Simulation summary

At the DFT (PBEsol) level, the (11-20) face of BaSrPI (space group R3m, #160) (9.2 Å thin film) shows a mean distance to the nearest neighbour of 3.032 Å, a distance between the film's outermost nuclei of 6.840 Å and a shortest distance between two atoms of 2.891 Å.

According to DFT (PBE), the (111) face of L12 Ni3Fe (space group Pm-3m, #221) (4.1 Å thin film) has a mean distance to the nearest neighbour of 2.420 Å, a distance between the film's outermost nuclei of 1.982 Å and a shortest distance between two atoms of 2.420 Å.

At the DFT (PBE) level, the (110) face of AlB2P3 (space group Cmc21, #36) (5.2 Å thin film) shows a mean distance to the nearest neighbour of 1.993 Å, a distance between the film's outermost nuclei of 3.529 Å and a shortest distance between two atoms of 1.897 Å.

According to DFT (PBEsol), a sheet of AlB3N4 has a mean distance to the nearest neighbour of 1.497 Å, a height between the outermost atoms of 0.000 Å, a lattice constant a of 5.343 Å, a mean distance from B to its 3 nearest neighbours of 1.491 Å and a mean distance from Al to its 3 nearest neighbours of 1.707 Å.